First-principles data

We ran MACE-MPA-0 (machine-learned potential) on CaTi3O6 (P4/mmm) and found that its frequency of the lowest Γ-point optical mode (negative values denote imaginary frequencies) is -191.9 1/cm. When In3Al2N4Sb (Cm, No. 8) is calculated with DFT-PBEsol, the frequency of the lowest Γ-point optical mode (negative values denote imaginary frequencies) is 63.64 1/cm. We ran DFT-PBE on BaHCl (P63/mmc, No. 194) (at the lattice parameters of SrHCl) and found that its frequency of the lowest Γ-point optical mode (negative values denote imaginary frequencies) is 79.60 1/cm. When SiGe (Imm2, No. 44) (-2.25% (100) biaxial strain, out-of-plane dimension fixed) is calculated with PET-OMAD-S (machine-learned potential), the frequency of the lowest Γ-point optical mode (negative values denote imaginary frequencies) is 88.30 1/cm.